Calculated properties

Compound	Symmetry	System	Functional	min. optical phonon freq. at Γ (imag. as negative) [cm-1]
wurtzite cadmium sulfide	-	shear strain of +6.75% between the [0001] and [1-100] directions	DFT-PBE	42.93
SnTiPb2O6	Pmm2	-	MACE-MPA-0 (machine-learned potential)	-40.93
Ga2CS	R3m	-	SevenNet-l3i5+D3(BJ) (machine-learned potential)	101.6
Ti2Zr2CN3	R3m	-	PET-OMAD-S (machine-learned potential)	124.9